We ran r2SCAN on an ordered alloy with In on 1 of 16 Si sites in Si [Fd-3m] (neutral Si15In cell of symmetry F-43m, in tension along [111], other stresses relaxed) (remark: on a coarse k-mesh that may miss the band edges) and found that its E$_{g}$ at the highest stress reached in r2SCAN (highest filled to lowest empty state, 0 if the impurity supplies carriers) is 0.00 eV. We ran r2SCAN on cleavage on the (110) plane of GaAs [F-43m] (cut between atomic planes 2.00 Å apart, with Ga and As outermost on both sides) (remark: on a k-mesh that may miss the band edges) and found that its calculated E$_{g}$ (rigid opening δ = 0.15 Å) is 0.83 eV, its calculated E$_{g}$ (rigid opening δ = 0.3 Å) is 0.76 eV, its calculated E$_{g}$ (rigid opening δ = 0.45 Å) is 0.69 eV, its calculated E$_{g}$ (rigid opening δ = 0.6 Å) is 0.64 eV, its calculated E$_{g}$ (rigid opening δ = 0.67 Å) is 0.61 eV and its calculated E$_{g}$ (rigid opening δ = 0.8 Å) is 0.55 eV. We ran HSE06 on r²SCAN geometries on cubic AlAs [F-43m] (sheared along [11-2] on (111), cell otherwise free to relax) (remark: on a coarse k-mesh that may miss the band edges) and found that its E$_{g}$ at the highest stress reached with r2SCAN is 0.00 eV. When the Σ43 (335)[1-10] symmetric tilt grain boundary in diamond-cubic Ge is calculated with HSE06 (remark: from thin grains and few k-points, so it can be tenths of an eV off; may depend on the cell's size), the calculated electronic band gap is 0.77 eV, the highest filled level measured from the bulk valence band maximum is -0.21 eV and the lowest empty level referenced to the bulk CBM is -0.15 eV. When the (-131) twin boundary in the monoclinic phase of HfO$_{2}$ is calculated with HSE06 (remark: from thin grains and few k-points, so it can be tenths of an eV off), the calculated electronic band gap is 5.84 eV, the highest filled level measured from the bulk valence band maximum is -0.06 eV and the lowest empty level referenced to the bulk CBM is 0.07 eV. When cubic C [Fd-3m] (sheared along [1-10] on (110), cell otherwise free to relax) is calculated with HSE06 on r²SCAN geometries (remark: on a coarse k-mesh that may miss the band edges), the E$_{g}$ at the highest stress reached with r2SCAN is 0.00 eV. When hexagonal AlN [P6$_{3}$mc] (wurtzite phase, under negative hydrostatic pressure) is calculated with HSE06 on r²SCAN geometries (remark: on a coarse k-mesh that may miss the band edges), the E$_{g}$ at the highest stress reached with r2SCAN is 2.27 eV. We ran HSE06 on the Σ3 (10-10) twin boundary in corundum Al2O3 (remark: from thin grains and few k-points, so it can be tenths of an eV off) and found that its calculated electronic band gap is 7.66 eV, its highest filled level measured from the bulk valence band maximum is 0.49 eV and its lowest empty level referenced to the bulk CBM is -0.01 eV. When monoclinic Ga$_{2}$O$_{3}$ [C2/m] (isostructural with β-Ga2O3, a > c > b, 104° between a and c, shear plane (100), shear direction [001], remaining stresses relaxed) is calculated with HSE06 on r²SCAN geometries (remark: on a coarse k-mesh that may miss the band edges), the E$_{g}$ at the highest stress reached with r2SCAN is 3.35 eV. When cleavage on the (110) plane of cubic GaSb [F-43m] (gallium and antimony in the top layer of each fracture surface, split between planes spaced 2.17 Å apart) is calculated with r2SCAN (remark: on a k-mesh that may miss the band edges), the calculated E$_{g}$ (rigid opening δ = 1.05 Å) is 0.12 eV, the calculated E$_{g}$ (rigid opening δ = 1.4 Å) is 0.09 eV, the calculated E$_{g}$ (rigid opening δ = 1.9 Å) is 0.00 eV, the calculated E$_{g}$ (rigid opening δ = 2.6 Å) is 0.00 eV and the calculated E$_{g}$ (rigid opening δ = 3.6 Å) is 0.00 eV. We ran HSE06 on the Σ5 (430)/(100)[001] asymmetric tilt grain boundary in rock-salt MgO (remark: from thin grains and few k-points, so it can be tenths of an eV off; the two grains' band edges are offset, which narrows the gap) and found that its calculated electronic band gap is 5.12 eV, its highest filled level measured from the bulk valence band maximum is -0.01 eV and its lowest empty level referenced to the bulk CBM is -1.41 eV. We ran HSE06 on r²SCAN geometries on hexagonal GaN [P6$_{3}$mc] (B4 phase, fixed isotropic pressure 4 GPa, shear plane (0001), shear direction [1-100], all other stresses relaxed, hydrostatic state as the reference for stress and strain) (remark: on a coarse k-mesh that may miss the band edges) and found that its E$_{g}$ at the highest stress reached with r2SCAN is 2.11 eV. When cleavage on the (01-12) plane of rhombohedral LiNbO$_{3}$ [R3c] (LiNbO$_{3}$-type lattice, fracture surfaces ending in Li and O respectively, their top layers 0.98 Å apart in the bulk) is calculated with r2SCAN (remark: on a k-mesh that may miss the band edges), the calculated E$_{g}$ (rigid opening δ = 0.15 Å) is 3.82 eV, the calculated E$_{g}$ (rigid opening δ = 0.3 Å) is 3.52 eV, the calculated E$_{g}$ (rigid opening δ = 0.45 Å) is 3.21 eV, the calculated E$_{g}$ (rigid opening δ = 0.49 Å) is 3.13 eV, the calculated E$_{g}$ (rigid opening δ = 0.6 Å) is 2.93 eV and the calculated E$_{g}$ (rigid opening δ = 0.8 Å) is 2.60 eV. We ran HSE06 on r²SCAN geometries on cubic InP [F-43m] (relaxed (111)[11-2] shear, constant hydrostatic P = 4 GPa, stress and strain measured from the pressurized state) (remark: on a coarse k-mesh that may miss the band edges) and found that its E$_{g}$ at the highest stress reached with r2SCAN is 0.20 eV. When SiC [F-43m] (in tension along [111], other stresses relaxed) is calculated with r2SCAN (remark: on a coarse k-mesh that may miss the band edges), the E$_{g}$ at the highest stress reached with r2SCAN is 1.75 eV. We ran r2SCAN on cleavage through a sheet of interstitial H in the (10-10) plane of hexagonal N$_{4}$Si$_{3}$ [P6$_{3}$/m] (β-Si$_{3}$N$_{4}$ prototype, Γ_H = 4.53 nm⁻² or 1 per primitive cell of the fracture plane, cell charge q = 0, fracture through the 1.24 Å interlayer gap, two Si-terminated faces) (remark: on a k-mesh that may miss the band edges) and found that its calculated E$_{g}$ (rigid opening δ = 0.25 Å) is 0.51 eV, its calculated E$_{g}$ (rigid opening δ = 0.4 Å) is 0.35 eV, its calculated E$_{g}$ (rigid opening δ = 0.45 Å) is 0.29 eV, its calculated E$_{g}$ (rigid opening δ = 0.65 Å) is 0.00 eV, its calculated E$_{g}$ (rigid opening δ = 0.9 Å) is 0.00 eV and its calculated E$_{g}$ (rigid opening δ = 1.4 Å) is 0.00 eV.